Task: estimate the GW (G₀W₀@r²SCAN) result for monoclinic LaAlSe2 (space group Cm, no. 8).
Answer: threshold energy for strong absorption (10 per micrometer) 2.315 eV, spectral reflectance at 589 nm 33.44 %, refractive index at a wavelength of 589 nm 3.721, extinction coefficient at 589 nm 0.273, refractive index at a wavelength of 193 nm 2.540 and extinction coefficient at 193 nm 2.080

Q: What does PET-MAD-S 1.6 (machine-learned potential) give for trigonal Cd2SnSSe2 (space group P-3m1, no. 164)?
A: The min. optical phonon freq. at Γ (imag. as negative) is 58.04 1/cm.

Q: What does hybrid DFT (HSE06) give for cubic perovskite potassium manganese chloride (at 1 GPa)?
A: The theoretical E_gap is 5.50 eV.

Task: estimate the MS-PBEl result for Mn8Ge (space group I4/mmm) (+0.8% biaxial strain in the (001) plane).
Answer: average DOS within approximately ±0.2 eV of the Fermi level 1.020 states/eV per atom

Q: What does DFT (r2SCAN) give for VPd3 (space group Pm-3m) (+0.5% biaxial strain in the (001) plane) (remark: doubtful: the run may have ended in a false, metastable or unconverged electronic or spin state)?
A: The ε_zz (z normal to the (001) plane) is -0.441 %.

Q: What does DFT (LDA) give for Mg3Hg2Se5 (space group I-4m2) (+1.5% biaxial strain in the (001) plane, other dimensions held)?
A: The electron effective mass m* is 0.09 m0.

Task: estimate the DFT (r2SCAN) result for tetragonal cobalt digermanide (space group P42/mnm, no. 136) ((001) in-plane biaxial strain of +3%).
Answer: average DOS within approximately ±0.2 eV of the Fermi level 0.547 states/eV per atom, elastic strain energy 17.62 meV/atom and avg. in-plane stress (+ = tension) 5.579 GPa

Q: What does MACE-MPA-0 (machine-learned potential) give for hexagonal Zr3Ni3Ge2Si (space group P-62m, no. 189)?
A: The compression modulus is 163 GPa.

Q: What does MACE-MPA-0 (machine-learned potential) give for Ag6Cu (space group R-3)?
A: The min. optical phonon freq. at Γ (imag. as negative) is 78.65 1/cm.

Q: What does DFT (r2SCAN) give for BaNbSb2 (space group R-3m)?
A: The average DOS within approximately ±0.2 eV of the Fermi level is 0.743 states/eV per atom and the avg. Fermi velocity v_F is 2.929 10⁵ m/s.

Task: estimate the DFT (PBEsol) result for Sr2Si3O8 (space group C2/m).
Answer: volume per atom 11.3 Å³ per atom

Task: estimate the SevenNet-l3i5 (machine-learned potential) result for rhombohedral NiAgCu5 (space group R3m, no. 160) ((0001) in-plane biaxial strain of +1%).
Answer: volume per atom 12.8 Å³ per atom

Q: What does MS2 give for orthorhombic Cs2Na2HfSe4 (space group C222, no. 21)?
A: The theoretical smallest valence-to-conduction band gap at the same k-point is 3.257 eV.

Task: estimate the HSE06+BSE result for K2NiF4-type Ba2ZrO4 (+3% [001] uniaxial strain, lateral dimensions fixed) (remark: doubtful: the reference from which the result counts may be unsound).
Answer: E_b^exc of the direct-exciton ground state 0.490 eV

Q: What does HSE06@PBE give for a sheet of Sb2SeS2 (-1.5% biaxial strain in its plane)?
A: The theoretical smallest valence-to-conduction band gap at the same k-point is 1.899 eV.

Q: What does DFT (PBEsol) give for Ti4MoAl3 (space group P4/mmm) (on the lattice of Ti4MoRu3)?
A: The average DOS within approximately ±0.2 eV of the Fermi level is 0.874 states/eV per atom.

Task: estimate the DFT (r2SCAN) result for Ca2NiAu3Ga4 (space group P-4m2) (+1.2% biaxial strain in the (100) plane).
Answer: unit cell dimension c 10.97 Å, calculated density 8.609 g cm⁻³, mean NN distance 2.678 Å, shortest Ga–X distance (X in the first shell) 2.485 Å, longest center-to-vertex distance in the Ga coordination polyhedron 2.643 Å and ε_zz (z normal to the (100) plane) -1.329 %

Task: estimate the DFT (PBEsol) result for Sn2CuIn2 (space group C2/m).
Answer: average distance from the Sn site to its 12 nearest neighbors 3.504 Å

Q: What does HSEsol give for tetragonal Nb5Ge3 (space group I4/mcm, no. 140) (at 10 GPa)?
A: The theoretical E_gap is 0.00 eV.
Experiment gives Nb5Ge3 (I4/mcm) at ambient pressure a band gap of 0 eV (a metal, no gap).

Task: estimate the MACE-MPA-0 (machine-learned potential) result for Lu2AlNbO7 (space group Cm) (-0.8% biaxial strain in the (001) plane).
Answer: elastic strain energy 1.186 meV/atom and avg. in-plane stress (+ = tension) -1.663 GPa

Task: estimate the DFT (PBEsol) result for orthorhombic Zr2Co2Li (space group Immm, no. 71) (ε_[010] = -2%, uniaxial) (remark: doubtful: the average over energy may be far from the value at the Fermi level itself, and can even change the other way).
Answer: average DOS within approximately ±0.2 eV of the Fermi level 0.812 states/eV per atom

Q: What does EV93 give for SO2 (space group Aea2) (at 1.5 GPa)?
A: The harmonic mean of the directional hole effective masses is 1.956 m0.

Q: What does SG4 give for rhombohedral SrBi2S4 (space group R3m, no. 160)?
A: The theoretical E_gap is 0.00 eV.

Task: estimate the hybrid DFT (HSE06) result for orthorhombic Ba2VO3H (space group Immm, no. 71) (at 3 GPa).
Answer: cell parameter a 3.833 Å, cell length b 3.981 Å, unit cell dimension c 13.24 Å, calculated density 6.158 g cm⁻³, mean NN distance 2.169 Å and shortest V–X distance (X in the first shell) 1.916 Å

Q: What does mBEEF give for monoclinic Y4GaInN6 (space group C2/m, no. 12) (remark: doubtful: it includes the strain energy of another functional's geometry)?
A: The ΔE_f is -1.18 eV atom⁻¹.

Task: estimate the DFT (r2SCAN) result for C14 Mo2Co3Si (lattice parameters set to Mn2Co3Si values) (remark: doubtful: two programs disagree under PBEsol).
Answer: average DOS within approximately ±0.4 eV of the Fermi level 1.179 states/eV per atom

Q: What does DFT (PBEsol) give for tetragonal B4P3As (space group I-42m, no. 121)?
A: The ΔE_f is -0.33 eV atom⁻¹.

Q: What does HSEsol give for monoclinic C6H16ClIN2Zn (space group C2/c, no. 15) (at 2 GPa)?
A: The theoretical smallest valence-to-conduction band gap at the same k-point is 5.926 eV.

Task: estimate the PET-OMat-S (machine-learned potential) result for trigonal NbAl3CN3 (space group P3m1, no. 156).
Answer: min. optical phonon freq. at Γ (imag. as negative) 35.01 1/cm

Task: estimate the hybrid DFT (HSE06) result for rhombohedral Sn2HfPbO6 (space group R3, no. 146) (remark: doubtful: it includes the strain energy of another functional's geometry).
Answer: ΔE_f -1.78 eV atom⁻¹

Q: What does DFT (PBEsol) give for CaLaRh4Ge4 (space group P4/mmm)?
A: The ΔE_f is -0.88 eV atom⁻¹.

Q: What does hybrid DFT (HSE06) give for K2NiCl4 (space group I4/mmm)?
A: The theoretical E_gap is 2.99 eV.